DFT results

With HSE06, we obtain for silver replacing gallium in GaN (charge -1, spin 1/2, about C3v symmetry, nucleus: Ga with 4 N at 1.88 to 1.96 Å, 3.87 Å from the atom with the most spin, mean of 6 alike) (remark: the isotropic part lacks core polarization) a smallest-magnitude principal value of the ⁶⁹Ga hyperfine tensor of -6.37 MHz, an intermediate-magnitude principal value of the ⁶⁹Ga hyperfine tensor of -7.17 MHz and a largest-magnitude principal value of the ⁶⁹Ga hyperfine tensor of -7.51 MHz.
Calculations on the calcium–chlorine complex (Ca_Ga–Cl_O) in beta-Ga2O3 (charge +1, spin 1/2, on the O site with 3 Ga at a mean 1.91 Å and the Ga site with 6 O at a mean 2.00 Å, about C1 symmetry, nucleus: Ga with 6 O at 1.92 to 2.07 Å, 2.07 Å from the atom with the most spin) with HSE06 (remark: the isotropic part lacks core polarization) yield a smallest-magnitude principal value of the ⁶⁹Ga hyperfine tensor of -45.3 MHz, an intermediate-magnitude principal value of the ⁶⁹Ga hyperfine tensor of -45.8 MHz and a largest-magnitude principal value of the ⁶⁹Ga hyperfine tensor of -47.4 MHz.
With HSE06, we obtain for the nitrogen–silicon complex (N_P–Si_Ga) in GaP (charge 0, spin 1/2, about Cs symmetry, nucleus: Ga with 4 P at 2.36 to 2.38 Å, 7.37 Å from the atom with the most spin, mean of 2 alike) (remark: probably depends on the cell's size; the isotropic part lacks core polarization) a smallest-magnitude principal value of the ⁶⁹Ga hyperfine tensor of 110 MHz, an intermediate-magnitude principal value of the ⁶⁹Ga hyperfine tensor of 112 MHz and a largest-magnitude principal value of the ⁶⁹Ga hyperfine tensor of 119 MHz.
Calculations on the lithium–tin complex (Li_Zn–Sn_Ga) in monoclinic GaInO4Zn (P2/m) (Ga and Zn ordered in rows, charge +1, spin 1/2, about C1 symmetry, nucleus: Ga with 5 O at 1.86 to 2.10 Å, 1.98 Å from the atom with the most spin) with HSE06 (remark: the isotropic part lacks core polarization) yield a smallest-magnitude principal value of the ⁶⁹Ga hyperfine tensor of -62.5 MHz, an intermediate-magnitude principal value of the ⁶⁹Ga hyperfine tensor of -64.2 MHz and a largest-magnitude principal value of the ⁶⁹Ga hyperfine tensor of -66.6 MHz.